First-principles data

α-aluminum(III) oxide [R3̄c, #167], carbon-on-aluminum substitution next to a zinc-on-aluminum substitution, charge +2, spin 1, about C1 symmetry, nucleus: O with 4 Al at 1.88 to 2.05 Å, 4.48 Å from the atom with the most spin by HSE06 → ¹⁷O isotropic hyperfine coupling constant -13.5 MHz, ¹⁷O dipolar hyperfine coupling T (A∥ = a_iso + 2T) -15.3 MHz, Voronoi spin population of the atom 0.177 electrons, integrated s spin density inside the atomic PAW sphere 0.005 electrons, atomic p spin population ρ_p (PAW sphere) 0.156 electrons